Hf6PtSn (Pm-3), Fe substituting for Pt, 1 in 4 / r²SCAN / spin polarization around the Fermi energy: -6.91 %
ErS (Fm-3m), La substituting for Er, 1 in 16 / GGA-PBEsol (remark: not the ground state) / spin polarization around the Fermi energy: -91.41 % / largest local spin magnetic moment μ$_{spin}$: 2.372 Bohr magnetons
CoNi$_{3}$Cu$_{2}$, (0001) surface slab, about 12 Å thick, with Pt for the outermost Ni / r²SCAN (remark: doubtful) / spin polarization around the Fermi energy: -56.14 %
(11-20)-oriented Co$_{4}$Pd surface (R-3m), 5.1 Å film / GGA-PBEsol (remark: doubtful) / spin polarization around the Fermi energy: -72.43 %
V$_{3}$Mn$_{2}$Al$_{2}$ (R-3m), neutral Al vacancy defect (Va$_\text{Al}$), 28-atom cell / r2SCAN+rVV10 (remark: doubtful: the cells may be in different spin or electronic states, so their differences needn't come from the stated change) / spin polarization around the Fermi energy: 21.04 % / total spin magnetic moment of the cell: 8.745 Bohr magnetons
Mo$_{3}$VS$_{6}$Se$_{2}$ (Cm), neutral vanadium self-interstitial, 24-atom cell / OFR2 / spin polarization around the Fermi energy: 11.05 % / total spin magnetic moment of the cell: 2.695 Bohr magnetons / largest local spin magnetic moment μ$_{spin}$: 2.105 Bohr magnetons
Ag$_{5}$Cu$_{3}$ (C2/m), Mn substituting for Cu (Mn$_\text{Cu}$) (12-fold site), 1 in 9 / r²SCAN / spin polarization around the Fermi energy: -8.67 % / total spin magnetic moment of the cell: 4.551 Bohr magnetons / largest local spin magnetic moment μ$_{spin}$: 4.196 Bohr magnetons
FeAuZn (P4/nmm), (101) surface, 11.3 Å film / r²SCAN (remark: doubtful) / spin polarization around the Fermi energy: -29.87 %
Ni$_{2}$SbTe$_{3}$ (P-3m1), Mn substituting for Ni (Mn$_\text{Ni}$) (next to 6 Te), 1 in 12 / HISS / spin polarization around the Fermi energy: 20.61 % / total spin magnetic moment of the cell: 7.187 Bohr magnetons / largest local spin magnetic moment μ$_{spin}$: 4.545 Bohr magnetons
Mo2CoNi (I4/mmm), (100) surface, 3.7 Å film / r²SCAN / spin polarization around the Fermi energy: 2.04 % / largest local spin magnetic moment μ$_{spin}$: 0.733 Bohr magnetons
Hf2IrCo2 (P4/mbm), (100) surface, 9.9 Å film / HSE06 / spin polarization around the Fermi energy: 31.19 % / largest local spin magnetic moment μ$_{spin}$: 2.141 Bohr magnetons
MnFe$_{2}$Ni (P4mm), Al substituting for Ni (Al$_\text{Ni}$), 1 in 9 / r²SCAN (remark: doubtful) / spin polarization around the Fermi energy: -14.50 % / total spin magnetic moment of the cell: 79.01 Bohr magnetons / largest local spin magnetic moment μ$_{spin}$: 3.050 Bohr magnetons
MnCo2Si (P4/mmm), neutral Mn vacancy, 32-atom cell / r²SCAN (remark: doubtful: the average over energy may be far from the value at the Fermi level itself, and can even change the other way) / spin polarization around the Fermi energy: 39.23 %
(110)-oriented CrIr surface (P4/mmm), 9.3 Å film / r²SCAN (remark: doubtful: the run may have ended in a false, metastable or unconverged electronic or spin state) / spin polarization around the Fermi energy: 26.07 % / largest local spin magnetic moment μ$_{spin}$: 3.169 Bohr magnetons
YV$_{2}$Pd$_{9}$ (P4/mmm), neutral Y on the vanadium site (Y$_\text{V}$), 24-atom cell / r²SCAN (remark: doubtful) / spin polarization around the Fermi energy: 38.35 % / total spin magnetic moment of the cell: 2.972 Bohr magnetons
(100)-oriented CoPt$_{8}$ surface (I4/mmm), 4.1 Å film / vdW-DF2 (remark: doubtful) / spin polarization around the Fermi energy: -36.23 %
MoVSn2S8 (P3m1), Br substituting for S (site 2 of 8), 1 in 32 / rVV10 (remark: doubtful: the average over energy may be far from the value at the Fermi level itself, and can even change the other way) / spin polarization around the Fermi energy: -7.76 %
(100)-oriented Pd$_{2}$NiF$_{8}$ surface (C2/m), 8.9 Å film / SOGGA (remark: not the ground state; doubtful) / spin polarization around the Fermi energy: -3.75 %
Hf$_{2}$TiCrN$_{4}$ (I-4m2), W substituting for Cr (W$_\text{Cr}$), 1 in 4 / r²SCAN / spin polarization around the Fermi energy: 15.50 %
NiFe (P4/nmm) / GGA-PBEsol (remark: doubtful) / spin polarization around the Fermi energy: -24.48 %
FePtPdNi$_{5}$ (Amm2) / optPBE-vdW (remark: doubtful: the average over energy may be far from the value at the Fermi level itself, and can even change the other way) / spin polarization around the Fermi energy: -46.73 %
Ti$_{2}$ZrMoTe$_{8}$ (P2/m), ultrathin sheet, 2 layers / r²SCAN (remark: not the ground state; doubtful) / spin polarization around the Fermi energy: 37.28 %
(100)-oriented TaFePt$_{2}$ surface (I4/mmm), 3.8 Å film / GGA-PBEsol (remark: doubtful) / spin polarization around the Fermi energy: 10.04 %
Ti$_{5}$RhPd$_{4}$ (P4/mmm), vanadium substituting for Ti (site 1 of 3), 1 in 20 / r²SCAN (remark: doubtful) / spin polarization around the Fermi energy: 2.80 % / total spin magnetic moment of the cell: 1.668 Bohr magnetons